HISS gives O interstitial near the interface between Al$_{2}$O$_{3}$ and Ga-terminated GaAs(001) (1.0 Å into the amorphous Al2O3 from interface 2, the lower cation-terminated (001) face of GaAs against Al2O3, bonded to 1 Al + 2 Ga at charge +2, bonded to 1 Al + 2 Ga at charge -2, Fermi level at the VBM of GaAs, against O2 molecules) (remark: one site in one model; includes a wider rearrangement of the stack; the defect moves or rebonds away from this site; not converged with the cell's size; not checked against measurements) a formation energy (charge 0) of -1.81 eV.
r2SCAN ΔSCF on r2SCAN+rVV10 geometries predicts that a Cl atom (bonded to Zr; one of 4 alike) of intact adsorbed ZrCl4 on a-SiO$_{2}$ (4.1 F/nm²) (coverage 0.69 per nm²) (remark: not checked against measurements; one small patch, and a learned potential made the glass; the surface is metastable, as it has a lower form) has a core-level Cl 2p3/2 binding-energy shift (relative to Cl bonded to Zr in gaseous ZrCl4) of -0.77 eV, an initial-state part of the Cl 2p3/2 shift (relative to Cl bonded to Zr in gaseous ZrCl4) of -0.10 eV and a final-state (screening) part of the Cl 2p3/2 shift (relative to Cl bonded to Zr in gaseous ZrCl4) of -0.67 eV.